Simulation summary

| formula | system | method | remark | ¹⁷O QCC (C_Q) [MHz] |
|---|---|---|---|---|
| a-InGaZnO4 obtained at a quenching rate of 3 K ps⁻¹ | O atom (bonded to 3 In and 1 Zn; 3.54 Å from the defect) at an O vacancy (charge 0; the missing O was bonded to 2 In and 1 Ga; nearest metals Ga at 1.6 Å, In at 1.8 Å, In at 2.4 Å, Ga at 3.3 Å and Zn at 3.4 Å) | LAK on r2SCAN geometries | such values missed their lab check; a learned potential made the glass | -2.44 |